ZrAg4 (Immm), (001) surface, 21.8 Å film by HSE (remark: doubtful: it includes the strain energy of another functional's geometry) -> surface energy 0.79 J m⁻²
Ca₆AgGa₅ (010) surface (Cmmm), 23.0 Å thick film by PET-OMat-S (machine-learned potential) -> surface energy 0.61 J m⁻²
Sc₂Zr₂O₇ (010) surface (C2/m), 4.4 Å thick film by LDA (remark: doubtful: it includes the strain energy of another functional's geometry) -> surface energy 1.29 J m⁻²
Au₂Ag₆Sb (010) surface (Immm), 8.7 Å thick film by GGA-PBEsol -> surface energy 1.00 J m⁻²